crystal & symmetry & case & functional & remark & result \\
\hline
GaAl4Sb5 & Imm2 & (100) surface, 6.5 Å film & PET-MAD-S 1.6 (machine-learned potential) & - & surface energy 0.66 J/m² \\
TaNbO5 & P21/m & neutral Ta-on-Nb antisite, 28-atom cell, from the pure elements & LAK & doubtful: it includes the strain energy of another functional's geometry & formation energy -0.72 eV \\
ordered In$_{0.5}$Ga$_{0.5}$AlO$_{3}$ & #8 & - & hybrid DFT (HSE06) & - & theoretical band gap 4.27 eV \\
VHfSi$_{4}$(010) slab & #38 & 7.1 Å film & DFT (PBE) & - & mean distance to the nearest neighbour 2.481 Å; distance between the film's outermost nuclei 6.040 Å; shortest distance between two atoms 2.364 Å \\
MgO & - & (0001)-cut slab, about 11 Å thick, with Ni for the outermost Mg & DFT (PBE) & - & density of states within about 0.2 eV of the Fermi level 0.374 states/eV per atom; largest spin moment on one atom 1.527 μB \\
Ga$_{2}$AlIn$_{3}$S$_{3}$Se$_{3}$ & - & two-dimensional (2D) nanosheet & PBE0@PBE & doubtful & ionization potential 6.61 eV \\
Sn$_{2}$Ge$_{3}$Si$_{7}$ & #156 & - & GFN1-xTB (tight binding) & - & bulk modulus 74 GPa \\
Hf4SeS7 & - & sheet & DFT (PBE) & - & electron affinity 5.14 eV \\